First-principles data

amorphous SiO2 with 4.1×10¹⁴ OH/cm², reaction O-H* + SiH3(NSi2H6) → O-SiH2(NSi2H6)* + H2, lateral cell area 1.45 nm², under 10 Pa of gas by transition-state theory on HSE06-D3(BJ)//r²SCAN+rVV10 (remark: r2SCAN+rVV10 missed its lab check on sticking probabilities; one patch of a glass that a learned potential made; the slab has a lower form; with estimated vibrations) => log10 of the net rate per site in s⁻¹ at 150 °C, ignoring competing reactions -9.8, log10 of the net rate per site in s⁻¹ at 250 °C, ignoring competing reactions -8.3, log10 of the net rate per site in s⁻¹ at 350 °C, ignoring competing reactions -7.3, log10 of the net rate per site in s⁻¹ at 450 °C, ignoring competing reactions -6.6
amorphous Si3N4 with 4.3 NH2 and 4.3 NH per nm², carrying the product of Ru(tmm)(CO)3 → Ru(tmm)(CO)2* + CO, reaction Ru(tmm)(CO)2* + H2 → Ru(tmm)(CO)2(H2) (which leaves the surface), lateral cell area 1.16 nm², under 10 Pa of gas by transition-state theory on ωB97M-V//r²SCAN+rVV10 (remark: not checked against measurements; a higher saddle may lie on the way; its edge-sharing tetrahedra may be unusually reactive; one patch of a glass that a learned potential made; the slab has a lower form) => log10 of the net rate per site in s⁻¹ at 150 °C, ignoring competing reactions -6.7, log10 of the net rate per site in s⁻¹ at 250 °C, ignoring competing reactions -4.6, log10 of the net rate per site in s⁻¹ at 350 °C, ignoring competing reactions -3.1, log10 of the net rate per site in s⁻¹ at 450 °C, ignoring competing reactions -2.0
bare W(110) surface, reaction Hf(NMe2)4 → C8H23HfN4* + H* (by C-H scission; Hf(NMe2)4 = tetrakis(dimethylamido)hafnium) at a full inhibitor layer of p-toluidine (bound by toluidine → C7H8N* + ½ H2; 2.0 per nm²), less one molecule per cell,, lateral cell area 1.48 nm², under 10 Pa of gas by transition-state theory on optB88-vdW//r²SCAN+rVV10 (remark: not checked against measurements; assumes that the H is carried off; with estimated vibrations) => log10 of the net rate per site in s⁻¹ at 150 °C, ignoring competing reactions -0.2, log10 of the net rate per site in s⁻¹ at 250 °C, ignoring competing reactions -1.4, log10 of the net rate per site in s⁻¹ at 350 °C, ignoring competing reactions -2.3
amorphous Al2O3 with 7.2×10¹⁴ OH/cm², reaction O-H* + Hf(NMe2)4 → O-Hf(NMe2)3* + HNMe2 (Hf(NMe2)4 = tetrakis(dimethylamido)hafnium) at a full inhibitor layer of bis(dimethylamino)dimethylsilane (bound by SiMe2(NMe2)2 + H* → SiC4H12N* + C2H7N; 1.8 per nm²), lateral cell area 1.11 nm², under 10 Pa of gas by transition-state theory on optB88-vdW//r²SCAN+rVV10 (remark: not checked against measurements; one patch of a glass that a learned potential made; the slab has a lower form; the top may be a constrained point on the way into the layer; with estimated vibrations) => log10 of the net rate per site in s⁻¹ at 150 °C, ignoring competing reactions -1.6, log10 of the net rate per site in s⁻¹ at 250 °C, ignoring competing reactions -2.7, log10 of the net rate per site in s⁻¹ at 350 °C, ignoring competing reactions -3.4
bare Ru(0001) surface, reaction nPrCOOH → C4H7O2* + H* (by O-H scission; nPrCOOH = butanoic acid), lateral cell area 1.01 nm², under 10 Pa of gas by transition-state theory on rev-vdW-DF2//r²SCAN+rVV10 (remark: this method missed its lab check on sticking probabilities; assumes that the H is carried off; with estimated vibrations) => log10 of the net rate per site in s⁻¹ at 150 °C, ignoring competing reactions 4.4, log10 of the net rate per site in s⁻¹ at 250 °C, ignoring competing reactions 4.4, log10 of the net rate per site in s⁻¹ at 350 °C, ignoring competing reactions 4.3, log10 of the net rate per site in s⁻¹ at 450 °C, ignoring competing reactions 4.3
bare Cu(111) surface, reaction Hf(NMe2)4 → C8H23HfN4* + H* (by C-H scission; Hf(NMe2)4 = tetrakis(dimethylamido)hafnium) at a full inhibitor layer of acetylacetone (enol) (bound by Hacac → C5H7O2* + ½ H2; 2.7 per nm²), less one molecule per cell,, lateral cell area 1.48 nm², under 10 Pa of gas by transition-state theory on rev-vdW-DF2//r²SCAN+rVV10 (remark: not checked against measurements; assumes that the H is carried off; no path to this product was searched; the inhibitors move aside, over an unknown barrier; with estimated vibrations) => log10 of the net rate per site in s⁻¹ at 150 °C, ignoring competing reactions -7.5, log10 of the net rate per site in s⁻¹ at 250 °C, ignoring competing reactions -7.1, log10 of the net rate per site in s⁻¹ at 350 °C, ignoring competing reactions -6.8